{"compound": "Na4HgP2", "space_group": "R-3m, #166", "method": "PET-OMAD-S (machine-learned potential)", "ΔHf [eV/atom]": -0.35}
{"compound": "spinel Y2ZnSe4", "method": "PBE", "remark": "doubtful: it includes the strain energy of another functional's geometry", "ΔHf [eV/atom]": -1.52}
{"compound": "rock-salt VN", "space_group": "Fm-3m, #225", "lab value": "formation enthalpy = -218 kJ/mol (face centred cubic)", "method": "PW91", "ΔHf [eV/atom]": -1.02}
{"compound": "NiMoP", "space_group": "P-62m", "method": "optB88-vdW", "remark": "doubtful: it includes the strain energy of another functional's geometry", "ΔHf [eV/atom]": -0.21}
{"compound": "CrMoC", "space_group": "I-4m2, #119", "method": "PET-OMat-S (machine-learned potential)", "ΔHf [eV/atom]": 0.01}
{"compound": "Fe4Co3Ni", "space_group": "Im-3m, #229", "method": "PET-OMat-S (machine-learned potential)", "ΔHf [eV/atom]": -0.02}
{"compound": "HfTaNiSi2", "space_group": "I-4m2, #119", "method": "PBE", "remark": "doubtful: it includes the strain energy of another functional's geometry", "ΔHf [eV/atom]": -0.39}
{"compound": "PtSTe", "space_group": "P-6m2", "method": "PBE", "remark": "doubtful: it includes the strain energy of another functional's geometry", "ΔHf [eV/atom]": 0.11}
{"compound": "VNbCN", "space_group": "P-6m2", "method": "r2SCAN", "remark": "doubtful: it includes the strain energy of another functional's geometry", "ΔHf [eV/atom]": -0.83}
{"compound": "MgHfAs2", "space_group": "R-3m, #166", "method": "PBE", "ΔHf [eV/atom]": -0.77}
{"compound": "Ga4P3N", "space_group": "P-43m", "method": "PBE", "ΔHf [eV/atom]": -0.28}
{"compound": "ordered Mg0.8Cd0.2S", "space_group": "R3m, #160", "method": "r2SCAN", "ΔHf [eV/atom]": -1.48}
{"compound": "AgAl7", "space_group": "R-3m, #166", "method": "PET-OMat-S (machine-learned potential)", "ΔHf [eV/atom]": -0.01}
{"compound": "ordered PbS0.25Se0.75", "space_group": "I4/mmm, #139", "method": "SCAN", "remark": "doubtful: it includes the strain energy of another functional's geometry", "ΔHf [eV/atom]": -0.64}
{"compound": "antiperovskite Sc3SnC", "method": "PBEsol", "ΔHf [eV/atom]": -0.86}
{"compound": "MoRe3", "space_group": "P-6m2", "method": "PBE", "ΔHf [eV/atom]": 0.12}